- ordered Hg0.25Cd0.75S [P-43m, #215]: r2SCAN+rVV10 rms displacement along one axis at 0 K (Hg) 0.047 Å, rms displacement along one axis at 0 K (Cd) 0.048 Å, rms displacement along one axis at 0 K (S) 0.054 Å
- AgCrP2S6 [P2/c, #13]: r2SCAN+rVV10 rms displacement along one axis at 0 K (Ag) 0.059 Å, rms displacement along one axis at 0 K (Cr) 0.044 Å, rms displacement along one axis at 0 K (P) 0.047 Å, rms displacement along one axis at 0 K (S) 0.054 Å
- Zn2GeSe4 [I-42m]: r²SCAN rms displacement along one axis at 0 K (Zn) 0.049 Å, rms displacement along one axis at 0 K (Ge) 0.041 Å, rms displacement along one axis at 0 K (Se) 0.044 Å
- LiCaBi [Pnma]: r2SCAN+rVV10 rms displacement along one axis at 0 K (Li) 0.093 Å, rms displacement along one axis at 0 K (Ca) 0.056 Å, rms displacement along one axis at 0 K (Bi) 0.036 Å
- BaO4Tb2 [Pnma, #62]: r²SCAN rms displacement along one axis at 0 K (Ba) 0.036 Å, rms displacement along one axis at 0 K (Tb) 0.030 Å, rms displacement along one axis at 0 K (O) 0.058 Å
- S2Zr [Fd-3m, #227]: r²SCAN rms displacement along one axis at 0 K (Zr) 0.042 Å, rms displacement along one axis at 0 K (S) 0.051 Å
- LaZrSbO6 [P312]: r²SCAN rms displacement along one axis at 0 K (La) 0.036 Å, rms displacement along one axis at 0 K (Zr) 0.035 Å, rms displacement along one axis at 0 K (Sb) 0.031 Å, rms displacement along one axis at 0 K (O) 0.057 Å
- AsEuFZn [P4/nmm, #129]: r²SCAN rms displacement along one axis at 0 K (Eu) 0.037 Å, rms displacement along one axis at 0 K (Zn) 0.048 Å, rms displacement along one axis at 0 K (As) 0.043 Å, rms displacement along one axis at 0 K (F) 0.063 Å
- Cu3MgScSe4 [P-43m, #215]: r²SCAN rms displacement along one axis at 0 K (Cu) 0.056 Å, rms displacement along one axis at 0 K (Mg) 0.059 Å, rms displacement along one axis at 0 K (Sc) 0.044 Å, rms displacement along one axis at 0 K (Se) 0.045 Å
- Gd2GeO5 [Pnma, #62]: r²SCAN rms displacement along one axis at 0 K (Gd) 0.031 Å, rms displacement along one axis at 0 K (Ge) 0.034 Å, rms displacement along one axis at 0 K (O) 0.055 Å
- BRu [Immm, #71]: r²SCAN rms displacement along one axis at 0 K (Ru) 0.029 Å, rms displacement along one axis at 0 K (B) 0.055 Å
- CaZn13 [Fm-3c]: r²SCAN rms displacement along one axis at 0 K (Ca) 0.060 Å, rms displacement along one axis at 0 K (Zn) 0.046 Å
- CuV3O8 [P-1]: r²SCAN rms displacement along one axis at 0 K (Cu) 0.044 Å, rms displacement along one axis at 0 K (V) 0.039 Å, rms displacement along one axis at 0 K (O) 0.060 Å
- ordered Cd0.75Zn0.25S [P-43m, #215]: r²SCAN rms displacement along one axis at 0 K (Cd) 0.046 Å, rms displacement along one axis at 0 K (Zn) 0.049 Å, rms displacement along one axis at 0 K (S) 0.052 Å
- mullite-type Bi2Fe4O9: r2SCAN+U rms displacement along one axis at 0 K (Bi) 0.032 Å, rms displacement along one axis at 0 K (Fe) 0.039 Å, rms displacement along one axis at 0 K (O) 0.060 Å
- B2InO6Sc [R-3, #148]: r²SCAN rms displacement along one axis at 0 K (Sc) 0.040 Å, rms displacement along one axis at 0 K (In) 0.033 Å, rms displacement along one axis at 0 K (B) 0.051 Å, rms displacement along one axis at 0 K (O) 0.054 Å
- LiEuPS4 [I41/acd]: r²SCAN rms displacement along one axis at 0 K (Li) 0.098 Å, rms displacement along one axis at 0 K (Eu) 0.042 Å, rms displacement along one axis at 0 K (P) 0.048 Å, rms displacement along one axis at 0 K (S) 0.058 Å
- pyrite-type P2Pt [Pa-3, #205]: r²SCAN rms displacement along one axis at 0 K (Pt) 0.025 Å, rms displacement along one axis at 0 K (P) 0.040 Å
- BaNb2O3(PO4)2 [R-3c]: r²SCAN rms displacement along one axis at 0 K (Ba) 0.042 Å, rms displacement along one axis at 0 K (Nb) 0.034 Å, rms displacement along one axis at 0 K (P) 0.040 Å, rms displacement along one axis at 0 K (O) 0.061 Å
- MnN3Sr2 [Cmce, #64]: r²SCAN rms displacement along one axis at 0 K (Sr) 0.040 Å, rms displacement along one axis at 0 K (Mn) 0.036 Å, rms displacement along one axis at 0 K (N) 0.061 Å
- Ca4YO(BO3)3 [Cm]: r²SCAN rms displacement along one axis at 0 K (Ca) 0.049 Å, rms displacement along one axis at 0 K (Y) 0.037 Å, rms displacement along one axis at 0 K (B) 0.053 Å, rms displacement along one axis at 0 K (O) 0.061 Å
- NaBaAlS3 [Pnma]: r²SCAN rms displacement along one axis at 0 K (Na) 0.081 Å, rms displacement along one axis at 0 K (Ba) 0.041 Å, rms displacement along one axis at 0 K (Al) 0.053 Å, rms displacement along one axis at 0 K (S) 0.057 Å
- orthorhombic CdCu2GeS4: r²SCAN rms displacement along one axis at 0 K (Cu) 0.053 Å, rms displacement along one axis at 0 K (Cd) 0.046 Å, rms displacement along one axis at 0 K (Ge) 0.041 Å, rms displacement along one axis at 0 K (S) 0.050 Å
- ZnBe3O4 [I-42m]: r²SCAN rms displacement along one axis at 0 K (Zn) 0.038 Å, rms displacement along one axis at 0 K (Be) 0.058 Å, rms displacement along one axis at 0 K (O) 0.048 Å
- HgAl2S4 [I-4]: r²SCAN rms displacement along one axis at 0 K (Hg) 0.043 Å, rms displacement along one axis at 0 K (Al) 0.053 Å, rms displacement along one axis at 0 K (S) 0.053 Å
- SiSn3Zr5 [P6_3/mcm, #193]: r²SCAN rms displacement along one axis at 0 K (Zr) 0.037 Å, rms displacement along one axis at 0 K (Sn) 0.035 Å, rms displacement along one axis at 0 K (Si) 0.049 Å
- ordered In0.5Al0.5S [C2/m, #12]: r2SCAN+rVV10 rms displacement along one axis at 0 K (In) 0.049 Å, rms displacement along one axis at 0 K (Al) 0.053 Å, rms displacement along one axis at 0 K (S) 0.055 Å
- P2SnZn [P-4m2, #115]: r²SCAN rms displacement along one axis at 0 K (Zn) 0.047 Å, rms displacement along one axis at 0 K (Sn) 0.037 Å, rms displacement along one axis at 0 K (P) 0.048 Å
- AlCr4CuS8 [F-43m, #216]: r²SCAN rms displacement along one axis at 0 K (Cu) 0.048 Å, rms displacement along one axis at 0 K (Al) 0.049 Å, rms displacement along one axis at 0 K (Cr) 0.041 Å, rms displacement along one axis at 0 K (S) 0.047 Å
- AsEuNaS4 [Ama2, #40]: r²SCAN rms displacement along one axis at 0 K (Na) 0.086 Å, rms displacement along one axis at 0 K (Eu) 0.043 Å, rms displacement along one axis at 0 K (As) 0.042 Å, rms displacement along one axis at 0 K (S) 0.059 Å
- MoZn6 [Fm-3m, #225]: r²SCAN rms displacement along one axis at 0 K (Mo) 0.032 Å, rms displacement along one axis at 0 K (Zn) 0.046 Å
- AuPSr2 [P2_1/m, #11]: r2SCAN+rVV10 rms displacement along one axis at 0 K (Sr) 0.044 Å, rms displacement along one axis at 0 K (Au) 0.040 Å, rms displacement along one axis at 0 K (P) 0.057 Å